Within scalar-relativistic r2SCAN, a pair of neutral Na and Cu atoms in vacuum (lowest electronic state found, spin-unrestricted) is found to have a net number of unpaired electrons at 2.2 Å of 0.00. Within scalar-relativistic r2SCAN, a pair of neutral Au and Pb atoms in vacuum (lowest electronic state found, spin-unrestricted) is found to have a net number of unpaired electrons at 0.45 Å of 1, a net number of unpaired electrons at 0.5 Å of 1, a net number of unpaired electrons at 0.6 Å of 3, a net number of unpaired electrons at 0.7 Å of 1, a net number of unpaired electrons at 0.8 Å of 1 and a net number of unpaired electrons at 0.9 Å of 1. a pair of neutral Sr and Xe atoms in vacuum (lowest electronic state found, spin-unrestricted) was studied in scalar-relativistic MP2 (remark: unlike r2SCAN's), where its net number of unpaired electrons at 0.4 Å equals 0.00, its net number of unpaired electrons at 1.3 Å equals 2 and its net number of unpaired electrons at 1.5 Å equals 0.00. Within scalar-relativistic r2SCAN, a pair of neutral He and N atoms in vacuum (lowest electronic state found, spin-unrestricted) is found to have a net number of unpaired electrons at 1.2 Å of 1, a net number of unpaired electrons at 1.3 Å of 3, a net number of unpaired electrons at 1.4 Å of 3, a net number of unpaired electrons at 1.5 Å of 3, a net number of unpaired electrons at 1.6 Å of 3 and a net number of unpaired electrons at 1.8 Å of 3.